Computed values

Within DFT (r2SCAN), C3Ta2Zr (Immm, #71) is found to have a Fermi-surface variation of the superconducting energy gap Δ calculated with r2SCAN of 30 %, a ξ_0 (clean limit, r2SCAN) of 102 nm, a λ_L (clean limit, r2SCAN) of 38 nm, a λ⟨ω²⟩ (r2SCAN) of 1228 meV² and an α²F-weighted log-average phonon energy from r2SCAN of 24.5 meV.

AlNb6Ta (Pmm2, #25) was studied in DFT (r2SCAN), where its Fermi-surface variation of the superconducting energy gap Δ calculated with r2SCAN equals 40 %, its ξ_0 (clean limit, r2SCAN) equals 57 nm, its λ_L (clean limit, r2SCAN) equals 80 nm, its λ⟨ω²⟩ (r2SCAN) equals 212 meV², its α²F-weighted log-average phonon energy from r2SCAN equals 15.6 meV and its clean-limit depairing current density equals 27 MA/cm².

Mo2Tc (P42/mmc) was studied in DFT (r2SCAN), where its Fermi-surface variation of the superconducting energy gap Δ calculated with r2SCAN equals 24 %, its ξ_0 (clean limit, r2SCAN) equals 12 nm, its λ_L (clean limit, r2SCAN) equals 66 nm, its λ⟨ω²⟩ (r2SCAN) equals 447 meV² and its α²F-weighted log-average phonon energy from r2SCAN equals 17.4 meV.

Within DFT (r2SCAN), PaRu2Y2 (C2/c, #15) is found to have a Fermi-surface variation of the superconducting energy gap Δ calculated with r2SCAN of 37 %, a ξ_clean of 9 nm, a λ_L (clean limit, r2SCAN) of 148 nm, a λ⟨ω²⟩ (r2SCAN) of 191 meV² and an α²F-weighted log-average phonon energy from r2SCAN of 9.5 meV.